First-principles data

Compound  Space group  Theory  Result
Tl2SbF5  Cmcm  r2SCAN+rVV10  average partial charge on thallium by Bader partitioning 0.89 e; average partial charge on antimony by Bader partitioning 2.18 e; average partial charge on fluorine by Bader partitioning -0.79 e
TiTaMnRu intermetallic  F$\bar{4}$3m, no. 216  r2SCAN  volume-normalised absorption cross-section of a small spherical particle in water over 400–700 nm 6.4 μm²/μm³; volume-normalised absorption cross-section of a small spherical particle in water over 700–1350 nm 2.1 μm²/μm³
Mg5Co  C2/m  r2SCAN  ΔE$_{f}$ 0.09 eV per atom
nickel indium nitride (Ni$_{3}$InN)  Pm$\bar{3}$m, no. 221  r2SCAN  interband contribution to ε$_{2}$ at 0.5 eV 33; interband contribution to ε$_{2}$ at 0.75 eV 26; interband contribution to ε$_{2}$ at 1 eV 19; interband contribution to ε$_{2}$ at 1.25 eV 17; interband contribution to ε$_{2}$ at 1.5 eV 16; interband contribution to ε$_{2}$ at 2 eV 8.5
LaY(PO$_{4}$)$_{2}$  P$\bar{3}$m1, no. 164  r2SCAN  m$_{e}$* (DOS) 4.8 m_0; N$_{C}$ (300 K) 2.6e+20 cm⁻³; energy offset of the second conduction band from the first 0.06 eV; hole effective mass m$_{p}$* 2.7 m_0; valence band DOS mass 3.9 m_0; valence-band effective DOS at 300 K 1.9e+20 cm⁻³
Au$_{3}$Al$_{2}$ intermetallic  Pnma, no. 62  r2SCAN  unscreened Drude ħω_p 4.23 eV; minimum Drude plasma frequency over polarization directions 3.74 eV; plasmonic FOM (−Re ε/Im ε) at 633 nm 0.48; solar-weighted absorptance of an optically thick sample 32 %; daylight transmittance of a 10 nm film 16 %; width of the photon-energy range with hyperbolic dispersion 0.00 eV
L10 CoPd  -  r2SCAN  lightness in the CIE L*a*b* color space 85; a* 0.00; CIELAB yellow-blue coordinate b* 4; chroma C* 4
selenospinel CuRh$_{2}$Se$_{4}$  -  r2SCAN  compression modulus 101 GPa
PaPtCuSi2  I-4m2  HSE06  calculated bandgap 0.00 eV
Ba3SrCu2  C2/m  r2SCAN+rVV10  Ba 5p orbital occupancy per atom 6.0; barium 5p band centre (filled states only, Fermi level at zero) -14.48 eV; Cu 3d orbital occupancy per atom 9.9; copper 3d band centre (filled states only, Fermi level at zero) -3.02 eV
La$_{6}$Ir$_{2}$Pt intermetallic  P$\bar{3}$1m, no. 162  r2SCAN  shear modulus μ 16.5 GPa; Young's modulus 44.9 GPa; Poisson ratio 0.36; calculated density 7.70 g/cm^3; bulk modulus 53.3 GPa; elastic anisotropy index Aᵁ 0.07
SrAgAl intermetallic  P2$_{1}$/c, no. 14  r2SCAN  average partial charge on strontium by Bader partitioning 1.34 e; average partial charge on silver by Bader partitioning -1.52 e; average partial charge on aluminum by Bader partitioning 0.18 e